Calculated properties

r²SCAN run on In-Ga-O in the amorphous phase (In:Ga at. ratio 3:1), O atom (neighbours Ga at 1.88 Å (which has 4 O), Ga at 1.88 Å (3 O), In at 2.13 Å (6 O); 2.85 Å from the defect) at an O vacancy (charge +1; the missing O was bonded to 2 In and 1 Ga; nearest metals Ga at 1.8 Å, In at 2.1 Å, In at 2.7 Å, In at 2.9 Å and In at 3.7 Å) (remark: not checked against measurements; a learned potential made the glass; this form is never the stable one in HSE06) finished: ¹⁷O isotropic hfcc = -63.8 MHz, ¹⁷O hyperfine principal value (smallest in magnitude) = -51.4 MHz, intermediate-magnitude ¹⁷O A-tensor principal component = -51.5 MHz, largest-magnitude principal value of the ¹⁷O hyperfine tensor = -88.7 MHz
r²SCAN run on a-InGaZnO4 (low density, 4.75 g/cc), O atom (neighbours Ga at 1.85 Å (which has 4 O), Zn at 1.91 Å (3 O), Ga at 1.92 Å (3 O); 3.1 Å from the defect) at an O vacancy (charge +1; the missing O was bonded to 1 Ga and 2 Zn; nearest metals Ga at 1.8 Å, Zn at 2.6 Å, Zn at 2.8 Å, In at 3.0 Å and Ga at 3.7 Å) (remark: not checked against measurements; a learned potential made the glass; this form is never the stable one in HSE06) finished: ¹⁷O isotropic hfcc = -101 MHz, ¹⁷O hyperfine principal value (smallest in magnitude) = -87.0 MHz, intermediate-magnitude ¹⁷O A-tensor principal component = -88.0 MHz, largest-magnitude principal value of the ¹⁷O hyperfine tensor = -128 MHz
r²SCAN run on amorphous In-Ga-Zn-O (In:Ga:Zn = 1:3:6), O atom (neighbours Ga at 1.78 Å (which has 3 O), Ga at 1.79 Å (4 O), Zn at 2.25 Å (5 O); 2.64 Å from the defect) at an O vacancy (charge +1; the missing O was bonded to 1 Ga and 3 Zn; nearest metals Ga at 1.8 Å, Zn at 1.9 Å, Zn at 2.1 Å, Zn at 2.6 Å and Zn at 3.3 Å) (remark: not checked against measurements; a learned potential made the glass; this form is never the stable one in HSE06) finished: ¹⁷O isotropic hfcc = -48.1 MHz, ¹⁷O hyperfine principal value (smallest in magnitude) = -36.4 MHz, intermediate-magnitude ¹⁷O A-tensor principal component = -36.6 MHz, largest-magnitude principal value of the ¹⁷O hyperfine tensor = -71.4 MHz
r²SCAN run on amorphous In-Ga-Zn-O (In:Ga:Zn = 1:2:1), O atom (neighbours Zn at 1.92 Å (which has 4 O), In at 2.05 Å (5 O), In at 2.09 Å (5 O); 3.07 Å from the defect) at an O vacancy (charge +1; the missing O was bonded to 2 In, 1 Ga and 1 Zn; nearest metals Zn at 2.1 Å, In at 2.2 Å, In at 2.3 Å, Ga at 2.5 Å and In at 3.3 Å) (remark: not checked against measurements; a learned potential made the glass; this form is never the stable one in HSE06) finished: ¹⁷O isotropic hfcc = -39.0 MHz, ¹⁷O hyperfine principal value (smallest in magnitude) = -31.5 MHz, intermediate-magnitude ¹⁷O A-tensor principal component = -31.9 MHz, largest-magnitude principal value of the ¹⁷O hyperfine tensor = -53.6 MHz